Simulation summary

| Compound | Space group | System | Theory | Remark | Result |
|---|---|---|---|---|---|
| Y<sub>5</sub>Ge<sub>3</sub>O | P6<sub>3</sub>/mcm, hexagonal | Sc incorporated on the Y sublattice (8-fold site), 1 in 20 | DFT-PBEsol | - | energy of substitution -0.09 eV |
| TiTaAl<sub>2</sub> | P4/mmm, tetragonal | Ga incorporated on the Al sublattice, 1 in 16 | DFT-PBEsol | - | mean density of states in a window of roughly ±0.4 eV centred on E<sub>F</sub> 0.610 states/eV per atom |
| Co<sub>2</sub>Cu<sub>5</sub> | R-3m, rhombohedral | (11-20)-oriented surface, 3.7 Å film | DFT-PBEsol | - | electron work function 4.51 eV |
| BaPt<sub>4</sub>In<sub>6</sub> | P-6m2, hexagonal | neutral In-site vacancy (12-fold site), 33-atom cell | optB88-vdW | - | mean density of states in a window of roughly ±0.4 eV centred on E<sub>F</sub> 0.403 states/eV per atom |
| CsRbPdSe<sub>2</sub> | Imm2, orthorhombic | (010)-oriented surface, 11.4 Å film | DFT (r2SCAN) | - | theoretical smallest valence-to-conduction band gap at the same k-point 0.757 eV |
| LiSnPbCl<sub>5</sub> | P1, triclinic | - | DFT (r2SCAN) | - | CBM effective mass 0.69 m_e |
| Pd<sub>2</sub>AsTe | P-6m2, hexagonal | (11-20)-oriented surface, 4.0 Å film | DFT-PBEsol | doubtful | mean density of states in a window of roughly ±0.2 eV centred on E<sub>F</sub> 0.765 states/eV per atom |
| CaPb<sub>2</sub>Te<sub>3</sub> | P-3m1, trigonal | (10-10)-oriented surface, 11.8 Å film | HISS | - | valence band maximum below the vacuum level 5.46 eV |
| Zr<sub>2</sub>PtGe | P2<sub>1</sub>/m, monoclinic | (010)-oriented surface, 7.8 Å film | DFT (LDA) | - | mean density of states in a window of roughly ±0.2 eV centred on E<sub>F</sub> 0.739 states/eV per atom |
| KRhSe2 | P-3m1 | - | LAK | - | directional harmonic mean hole mass ⟨1/m<sub>h</sub>*⟩⁻¹ 1.485 m_e |
| Ba<sub>2</sub>Pb | Pnma, orthorhombic | (001)-oriented surface, 10.6 Å film | SG4 | doubtful: it includes the strain energy of another functional's geometry | surface formation energy 0.62 J/m² |
| Mg<sub>2</sub>AgInSe<sub>4</sub> | Cm, monoclinic | - | hybrid DFT (HSE06) | - | formation energy per atom -0.96 eV per atom |
| Ta<sub>2</sub>Ir<sub>6</sub>B | Fm-3m, cubic | - | hybrid DFT (HSE06) | - | mean density of states in a window of roughly ±0.4 eV centred on E<sub>F</sub> 0.362 states/eV per atom |
| IrGaO<sub>4</sub> | I4<sub>1</sub>md, tetragonal | - | hybrid DFT (HSE06) | - | incompressibility 256 GPa |
| LaPdNiSb<sub>2</sub> | P4/nmm, tetragonal | neutral Pd-site vacancy, 30-atom cell | hybrid DFT (HSE06) | - | mean density of states in a window of roughly ±0.4 eV centred on E<sub>F</sub> 0.344 states/eV per atom |
| Ru<sub>2</sub>RhNi<sub>2</sub>Al<sub>5</sub> | P4mm, tetragonal | (110)-oriented surface, 6.3 Å film | vdW-DF-C09 | doubtful: it includes the strain energy of another functional's geometry | surface formation energy 2.44 J/m² |
| Y<sub>3</sub>ScIr<sub>4</sub> | P4/mmm, tetragonal | (110)-oriented surface, 11.6 Å film | DFT (LDA) | - | theoretical band-gap energy 0.00 eV |
| Mo<sub>2</sub>As<sub>3</sub> | C2/m, monoclinic | - | hybrid DFT (HSE06) | - | average volume per atom 17.0 Å^3/atom |
| CaMgCu | Pbcm | In substituting for Mg, 1 in 8 | DFT (r2SCAN) | - | energy of substitution -0.73 eV |
| In4N3P | Pm | As substituting for N (site 2 of 3), 1 in 12 | hybrid DFT (HSE06) | - | energy of substitution 0.09 eV |
| Ba<sub>2</sub>Sn<sub>3</sub>O<sub>8</sub> | C2/m, monoclinic | - | DFT-PBEsol | - | CBM effective mass 0.37 m_e |
| Pd<sub>5</sub>SnTe<sub>2</sub> | I4/mmm, tetragonal | two-dimensional crystal, 2 layers | optB88-vdW | - | mean density of states in a window of roughly ±0.2 eV centred on E<sub>F</sub> 0.397 states/eV per atom |
| Y2InSn2 | P4/mbm | neutral Sn vacancy, 30-atom cell, from the pure elements | PET-OMat-S (machine-learned potential) | - | defect formation energy 1.10 eV |
| SrNi<sub>2</sub>Si<sub>2</sub>N | I4/mmm, tetragonal | La incorporated on the Sr sublattice, 1 in 5 | hybrid DFT (HSE06) | - | mean density of states in a window of roughly ±0.4 eV centred on E<sub>F</sub> 0.256 states/eV per atom |
| CN | Pnnm, orthorhombic | - | hybrid DFT (HSE06) | - | theoretical largest gap near E<sub>F</sub> 5.357 eV; theoretical highest occupied to lowest unoccupied eigenvalue gap 5.357 eV |
| Y<sub>2</sub>Pd<sub>2</sub>In | P4/mbm, tetragonal | (100)-oriented surface, 11.5 Å film | hybrid DFT (HSE06) | - | mean density of states in a window of roughly ±0.2 eV centred on E<sub>F</sub> 0.463 states/eV per atom |
| Mn<sub>4</sub>ZnGaC<sub>2</sub> | P-6m2, hexagonal | - | hybrid DFT (HSE06) | doubtful: it includes the strain energy of another functional's geometry | formation energy per atom 0.24 eV per atom |
| MgCdHg3S5 | R3m | (11-20) surface, 6.2 Å film | hybrid DFT (HSE06) | - | E<sub>vac</sub> − E<sub>CBM</sub> 4.02 eV |
| Ti<sub>4</sub>AuIn<sub>3</sub> | P4/mmm, tetragonal | (110)-oriented surface, 4.2 Å film | PET-OMAD-S (machine-learned potential) | - | surface formation energy 1.41 J/m² |
| Sr2AuZn4Al3 | P-4m2 | neutral Al vacancy (4-fold site), 40-atom cell | hybrid DFT (HSE06) | - | mean density of states in a window of roughly ±0.4 eV centred on E<sub>F</sub> 0.380 states/eV per atom |
| ScHfGa<sub>6</sub> | P4/mmm, tetragonal | neutral Sc-site vacancy, 32-atom cell, from the pure elements | r2SCAN+SOC | doubtful | defect formation energy 2.27 eV |
| TiSiGe | Pm | - | WC | doubtful: it includes the strain energy of another functional's geometry | energy of mixing ΔE<sub>mix</sub> (reference states: TiSi<sub>2</sub> and TiGe<sub>2</sub>, both in space group Cmcm) 24.16 meV per atom |